DFT results

single Ru adatom on Cu(100) with In in a quarter of its top layer by GGA-PBEsol (remark: not checked against measurements; the adatom is metastable, as it's lower once it enters or rearranges the surface; it may sink or react before it hops; the added element's arrangement is assumed) => hopping diffusion barrier in the easiest direction 0.666 eV, barrier for exchange with a surface atom 0.136 eV
2×1-reconstructed Si0.5Ge0.5(100) surface, one F per dimer atom, etch step (*Ge)2(*GeF)SiF + HF(g) → (*Ge)2SiF2 + *GeHF (HF breaking the Si-Ge dimer bond), site with one Si atom initially bonded to one F (1.59 Å) and three Ge (2.38, 2.39, 2.46 Å), 1.22 nm² surface cell by r2SCAN+rVV10 (remark: one random arrangement of the alloy) => zero-point correction to the activation barrier (from the adsorbed state) -0.08 eV, zero-point correction to the transition-state energy (relative to the separated reactants) 0.00 eV, zero-point correction to the adsorption energy before reaction 0.08 eV, zero-point correction to the reaction energy (from the separated reactants to the product) 0.03 eV
HCl-dosed-and-adsorbed Si(100)(2×1)-H (one H atop each dimer atom, 1.7 HCl taken up per nm²), removal of one surface atom as SiCl2(g), in-plane supercell area: 1.18 nm2 by r2SCAN+rVV10 (remark: not checked against measurements; a rebuilt layer, which a real surface needn't reach; an upper bound) => removal energy (at the easiest site found, with any ligands taken from the surface) 5.25 eV
reaction MoCp(CO)2(NO)* + O* → MoCp(CO)(NO)* + CO2* on Mo(111) by rev-vdW-DF2 (remark: this method puts whole depositions too far uphill) => reaction energy (each species adsorbed separately) 0.29 eV
gaseous BiMe3, name: trimethylbismuth by binary-encounter-Bethe (BEB) theory on Hartree-Fock orbitals with an ωB97M-V threshold (remark: not checked against measurements) => total electron-impact ionization cross section at 10 eV 0.470 Å², total electron-impact ionization cross section at 12 eV 1.43 Å², total electron-impact ionization cross section at 15 eV 2.94 Å², total electron-impact ionization cross section at 20 eV 6.29 Å², total electron-impact ionization cross section at 30 eV 10.7 Å², total electron-impact ionization cross section at 50 eV 13.8 Å²
monoclinic HfO2 [P21/c], Nb on Hf's site, net spin 0 μB at charge +1 and 1 μB at charge 0 by HISS (remark: such barriers missed their lab check, and real ones can be far lower) => classical capture barrier from the configuration-coordinate curves (electron capture at charge +1) 0.51 eV, Marcus capture barrier (electron capture at charge +1) 0.52 eV
SiHN(C(CH3)(NCH(CH3)2))(CH(CH3)2)* → iPr-amd* + SiH* on the Ni/Si-terminated NiSi(111) surface, iPr-amd: N,N'-diisopropylacetamidinate by RPBE//rev-vdW-DF2 (remark: not checked against measurements; the surface itself rearranges) => reaction energy (each species adsorbed separately) -0.53 eV
loss of NH3⁺ from gaseous Mo(CO)(NH3)⁺ to leave neutral Mo(CO) by ωB97M-V//ωB97X-D3(BJ) (remark: not checked against measurements) => dissociation energy at 0 K 5.99 eV